DFT results

A C atom (in C4F3; bonded to F and C, and to Si and Ti of the surface) of reacted hexafluorobutadiene (split into C4F3 (on Si and Ti) and 3 × F (on Ti)) on pristine C54 TiSi2(001) (coverage 0.64 per nm²) was studied in r2SCAN+rVV10 (remark: the thin slab distorts; the surface is metastable, as it has a lower form; other products may be lower), where its r(C-F) equals 1.34 Å, its C–C bond length equals 1.39 Å, its adsorbate–substrate bond distance d(C–Si) equals 1.90 Å, its adsorbate–substrate bond distance d(C–Ti) equals 2.52 Å and its height z (z = 0 at the top heavy atom of the adsorbate-free surface) equals 1.6 Å.
gaseous Mo(CO)5(CNMe) (name: pentacarbonyl(methyl isocyanide)molybdenum) was studied in ωB97M-V//ωB97X-D3(BJ) (remark: not checked against measurements; far from the other functionals), where its first adiabatic ionization energy equals 7.15 eV.
Within PBEsol on r2SCAN geometries, migration of the Ni vacancy in nickel silicide NiSi (space group Pnma, #62) (self-diffusion, axes b < a < c, rich limits set by the pure elements or spontaneous vacancies, ignoring other compounds) (remark: the same calculation in r2SCAN missed its lab check; an upper bound; diffusion in real samples may be far faster) is found to have an activation energy of diffusion with equilibrium vacancies, Ni-rich of 4.55 eV and an activation energy of diffusion with equilibrium vacancies, Si-rich of 3.37 eV.
Within PBE0-D3(BJ), the gas-phase reaction Li(hfac) + H2O → Li(OH) + Hhfac (hfac: hexafluoroacetylacetonato) (remark: not checked against measurements) is found to have a reaction enthalpy ΔHr at T = 298 K of 182.8 kJ mol⁻¹ and a reaction entropy at a temperature of 298 K and a pressure of 1 bar of 14 J/(mol K).
An O atom (neighbours Zn at 1.93 Å (which has 4 O), In at 2.08 Å (5 O), Zn at 2.12 Å (4 O), In at 2.24 Å (6 O); 2.93 Å from the defect) at an O vacancy (charge +2; the missing O was bonded to 1 In and 3 Zn; nearest metals Zn at 2.3 Å, Zn at 2.3 Å, Zn at 2.5 Å, In at 2.5 Å and Zn at 3.0 Å) in amorphous InZnO_x (In/Zn = 1/1) was studied in r2SCAN with a full core hole (remark: such values missed their lab check; a learned potential made the glass), where its O K-edge XAS onset shift vs. the same atom in the defect-free structure equals 0.00 eV and its ΔE_centroid (O K-edge XAS, relative to the same atom without the defect) equals 0.16 eV.
The reaction Si-H* + Ge2H6 → Si-GeH2(GeH3)* + H2 on hydrogen-passivated Si0.5Ge0.5(100)-(2×1) surface with a single H on every dimer atom (1.22 nm² cell) was studied in r2SCAN+rVV10 (remark: not checked against measurements; one random arrangement of the alloy), where its energy of the adsorbed products relative to the separated reactants equals -0.52 eV, its reaction energy between isolated reactants and isolated products equals -0.47 eV and its ΔE_des (gaseous product) equals 0.05 eV.
Within PBE0-D3(BJ)//ωB97X-D3(BJ), the gas-phase dissociative electron attachment e⁻ + GaH(OMe) → GaH + OCH3⁻ (remark: not checked against measurements) is found to have a thermochemical reaction threshold ΔE(0 K) of 0.88 eV.
gaseous AlMe(hfac) (name: (hexafluoroacetylacetonato)(methyl)aluminium) was studied in PBE0-D3(BJ)//ωB97X-D3(BJ) (remark: not checked against measurements), where its vertical ionisation energy (VIE) equals 7.45 eV, its first adiabatic ionization energy equals 6.99 eV and its EA (vertical) equals 0.83 eV.
the gas-phase reaction Hf(CH3)2Cp2 + cyclo[OSiH2OSiH2OSiH2] → Hf(OSiH2OSiH2OSiH2CH3)(CH3)Cp2 (second reactant: a molecular model of a siloxane ring of three Si; surface modeled: silica) was studied in r2SCAN-D4//ωB97X-D3(BJ) (remark: not checked against measurements), where its activation enthalpy ΔH‡ at 298 K for the singlet pathway from isolated reactants equals 77.2 kJ mol⁻¹.
NH3 adsorbed on α-quartz SiO2(10-10) with 7.6 vicinal silanols per nm² (coverage 0.76 per nm², intact) was studied in RPBE-D3//r2SCAN+rVV10 (remark: the same calculation in r2SCAN+rVV10 missed its lab check), where its adsorbate binding energy Eb (more negative = stronger binding) equals -0.66 eV.
The point defect Ge_Al in sapphire (Al2O3) (charge -2, spin 1/2, about C3 symmetry, nucleus: Al with 6 O at 1.86 to 1.97 Å, 3.21 Å from the atom with the most spin) was studied in DD-PBE0 on HSE06 geometries (remark: this charge is never the stable one), where its ²⁷Al quadrupolar coupling constant equals 2.66 MHz and its atomic spin population (Voronoi partitioning) equals 0.000 electrons.
Within HSE, a Si vacancy with added 2 H near the interface of HfO2/SiO2 on Si0.75Ge0.25(001) strained to Si (3.1 Å into the Si0.75Ge0.25 from interface 1, the upper (001) face of Si0.75Ge0.25 against SiO2) (remark: one site in one model; the defect moves or rebonds away from this site; an unsure charge correction; not checked against measurements) is found to have a binding energy (positive if bound) relative to 2 separate atoms of interstitial H 6.6 Å into the Si0.75Ge0.25 (Fermi level at the VBM of Si0.75Ge0.25) of 1.83 eV, a binding energy (positive if bound) relative to 2 separate atoms of interstitial H 6.6 Å into the Si0.75Ge0.25 (Fermi level at mid-gap of Si0.75Ge0.25) of 0.92 eV and a binding energy (positive if bound) relative to 2 separate atoms of interstitial H 6.6 Å into the Si0.75Ge0.25 (Fermi level at the CBM of Si0.75Ge0.25) of -1.46 eV.